DFT results

Within PBEsol (partly with r2SCAN force constants) + T-matrix and Boltzmann transport, As replacing Zn (As_{Zn}) in rhombohedral GaInZnO4 [R3m, rhombohedral] (ordered structure, +3 charge state, defect concentration 1×10²⁰ cm⁻³, electron-phonon scattering neglected) (remark: the same calculation in r2SCAN missed its lab check on dopants that give free carriers; the defect's scattering is probably a little low; the real, disordered material conducts heat much less well) is found to have a mean phonon-defect scattering rate τ⁻¹ at a frequency of 0.5 THz of 0.12 ns⁻¹, a mean phonon-defect scattering rate τ⁻¹ at a frequency of 1 THz of 2.2 ns⁻¹, a mean phonon-defect scattering rate τ⁻¹ at a frequency of 1.5 THz of 15 ns⁻¹, a mean phonon-defect scattering rate τ⁻¹ at a frequency of 2 THz of 97 ns⁻¹, a mean phonon-defect scattering rate τ⁻¹ at a frequency of 3 THz of 85 ns⁻¹ and a mean phonon-defect scattering rate τ⁻¹ at a frequency of 4 THz of 110 ns⁻¹.